Computed values

| compound | symmetry | system | theory | remark | E_min of Xe ions to transfer E_d (any surviving defect) [eV] | electron beam energy threshold for any lasting displacement damage [keV] |
|---|---|---|---|---|---|---|
| BN | F4̄3m, #216 | primary N recoil, 184-atom cell, T = 0 K, struck atom bound to 4 B atoms, initial momentum tilted about 3° from [100] and 52° from the direction of a bonding partner, N atom 3.6 Å forward along the recoil axis at a lateral offset of 0.2 Å | r2SCAN molecular dynamics | not checked against measurements; from the kinematics of one head-on collision with a free atom | 81.5 | 157 |